Relaxed structures from a DFT study of the etch step (*Ge)2GeCl2 + Cl(g) → (*Ge)GeCl3 + *Ge• (Cl• breaking the Ge-Ge back bond; once the site has reacted with 1 HCl) on Ge(111), with one H on each top Ge atom

They can include metastable forms and reference structures, such as a clean host or a free molecule. Learned potentials proposed many of the starting structures, and made any amorphous part.

A slab (Cl3Ge54H18, net moment 1 μB), relaxed in r2SCAN+rVV10 with the first 27 atoms held:
75
Lattice="11.9997 0 0 -5.9999 10.3921 0 0 0 27.5" pbc="T T F"
H 0 0 6
H 4 0 6
H 8 0 6
H -2 3.464 6
H 2 3.464 6
H 6 3.464 6
H -4 6.928 6
H 0 6.928 6
H 4 6.928 6
Ge 0 0 7.541
Ge 4 0 7.541
Ge 8 0 7.541
Ge -2 3.464 7.541
Ge 2 3.464 7.541
Ge 6 3.464 7.541
Ge -4 6.928 7.541
Ge 0 6.928 7.541
Ge 4 6.928 7.541
Ge 0 2.309 8.358
Ge 4 2.309 8.358
Ge 8 2.309 8.358
Ge -2 5.773 8.358
Ge 2 5.773 8.358
Ge 6 5.773 8.358
Ge -4 9.237 8.358
Ge 0 9.237 8.358
Ge 4 9.237 8.358
Ge -0.008 2.302 10.791
Ge 8.004 2.303 10.791
Ge 4 2.364 10.827
Ge -2.002 5.752 10.796
Ge 1.99 5.776 10.814
Ge 6.006 5.783 10.814
Ge -3.961 9.242 10.761
Ge -0.003 9.23 10.777
Ge 4.009 9.23 10.79
Ge 5.991 1.146 11.557
Ge 9.999 1.14 11.619
Ge 2.01 1.152 11.56
Ge -0.001 4.603 11.631
Ge 7.995 4.604 11.632
Ge -1.986 8.061 11.593
Ge 2.005 8.081 11.612
Ge 6.049 8.107 11.56
Ge 3.996 4.7 11.761
Ge 1.984 1.058 13.969
Ge 5.982 1.08 13.963
Ge -1.999 8.03 14.02
Ge 1.974 8.048 14.043
Ge 6.071 8.082 13.974
Ge 9.981 1.116 14.06
Ge -0.015 4.573 14.076
Ge 7.984 4.576 14.078
Ge 3.963 4.497 14.322
H 4.772 7.314 14.278
Ge -0.004 6.886 14.849
Ge 8.008 6.892 14.835
Ge -2.007 10.338 14.787
Ge 1.972 10.349 14.815
Ge 5.988 10.348 14.819
Ge 1.907 3.296 14.873
Ge 6.045 3.324 14.876
Ge 9.985 3.419 14.854
H 7.891 0.035 16.347
H -2.003 10.376 16.326
H 1.801 3.091 16.386
H 6.156 3.109 16.387
H 9.992 3.419 16.393
H -0.053 6.935 16.382
H -3.956 6.971 16.366
H -5.921 10.375 16.352
Ge 3.94 6.024 16.452
Cl 3.883 8.186 16.821
Cl 5.712 5.548 17.634
Cl 2.296 5.42 17.748

A slab (Cl3Ge54H18), relaxed in r2SCAN+rVV10 with the first 27 atoms held:
75
Lattice="11.9997 0 0 -5.9999 10.3921 0 0 0 27.5" pbc="T T F"
H 0 0 6
H 4 0 6
H 8 0 6
H -2 3.464 6
H 2 3.464 6
H 6 3.464 6
H -4 6.928 6
H 0 6.928 6
H 4 6.928 6
Ge 0 0 7.541
Ge 4 0 7.541
Ge 8 0 7.541
Ge -2 3.464 7.541
Ge 2 3.464 7.541
Ge 6 3.464 7.541
Ge -4 6.928 7.541
Ge 0 6.928 7.541
Ge 4 6.928 7.541
Ge 0 2.309 8.358
Ge 4 2.309 8.358
Ge 8 2.309 8.358
Ge -2 5.773 8.358
Ge 2 5.773 8.358
Ge 6 5.773 8.358
Ge -4 9.237 8.358
Ge 0 9.237 8.358
Ge 4 9.237 8.358
Ge -0.008 2.322 10.783
Ge 3.993 2.308 10.778
Ge 7.993 2.317 10.786
Ge -2.006 5.764 10.791
Ge 2.016 5.757 10.816
Ge 5.977 5.76 10.788
Ge -3.974 9.23 10.762
Ge 0.056 9.21 10.838
Ge 4.022 9.229 10.808
Ge 1.988 1.148 11.557
Ge 5.981 1.16 11.587
Ge 9.993 1.159 11.585
Ge -0.006 4.63 11.628
Ge 7.98 4.627 11.622
Ge -1.986 8.083 11.595
Ge 6.037 8.082 11.585
Ge 3.991 4.608 11.689
Ge 2.08 8.04 11.768
Ge 1.95 1.125 13.96
Ge 5.901 1.238 14.001
Ge 9.965 1.17 14.006
Ge -2.058 8.096 14.015
Ge 5.997 8.067 14.002
Ge -0.028 4.609 14.067
Ge 7.954 4.609 14.061
Ge 3.914 4.787 14.129
H 4.76 7.14 14.314
Ge 1.878 8.167 14.334
Ge 3.941 0.019 14.8
Ge 7.908 0.18 14.843
Ge 1.966 3.421 14.806
Ge 5.886 3.549 14.835
Ge 9.961 3.463 14.83
Ge 7.966 6.93 14.825
Ge 5.94 10.385 14.799
Ge -0.143 6.908 14.899
H 3.933 0.027 16.339
H 0 0.056 16.331
H 1.879 3.17 16.315
H 7.941 0.409 16.355
H 5.967 3.449 16.37
H 9.968 3.427 16.369
H -0.279 6.87 16.428
H -3.99 6.958 16.361
Ge 2.952 7.499 16.578
Cl 5.018 7.744 17.229
Cl 2.495 5.535 17.378
Cl 1.838 8.71 18.012
